{"compound": "InZnSc2", "space_group": "No. 225", "method": "rVV10", "V/N [Å³ per atom]": 20.9}
{"compound": "CdZn3Cu2Ru2", "space_group": "No. 69", "system": "-1% biaxial strain in the (001) plane", "method": "GGA-PBEsol", "V/N [Å³ per atom]": 13.4}
{"compound": "Au3RbSi", "space_group": "No. 160", "system": "+1.5% biaxial strain in the (11-20) plane", "method": "DFT-LDA", "V/N [Å³ per atom]": 22.4}
{"compound": "CuMg2N2", "space_group": "No. 12", "method": "GGA-PBEsol", "V/N [Å³ per atom]": 12.4}
{"compound": "Pb2TiNbO6", "space_group": "P4/mmm", "system": "-1% biaxial strain in the (001) plane", "method": "r²SCAN+rVV10+SOC", "V/N [Å³ per atom]": 12.5}
{"compound": "CuZnAlSe3", "space_group": "Cm", "method": "HISS", "V/N [Å³ per atom]": 22.1}
{"compound": "CoBaSO", "space_group": "No. 11", "method": "GGA-PBEsol", "V/N [Å³ per atom]": 17.9}
{"compound": "Al4InAuY", "space_group": "No. 123", "method": "r²SCAN+SOC", "V/N [Å³ per atom]": 19.8}
{"compound": "PdZn3", "space_group": "P63/mmc", "method": "GGA-PBEsol", "V/N [Å³ per atom]": 13.7}
{"compound": "B4P2AsSb", "space_group": "Amm2", "system": "at 7.5 GPa", "method": "GFN1-xTB (tight binding)", "V/N [Å³ per atom]": 12.8}
{"compound": "SnCa2GeTe4", "space_group": "No. 10", "method": "B3LYP", "V/N [Å³ per atom]": 33.2}
{"compound": "GaIn3PAs3", "space_group": "No. 156", "method": "GGA-PBEsol", "V/N [Å³ per atom]": 26.1}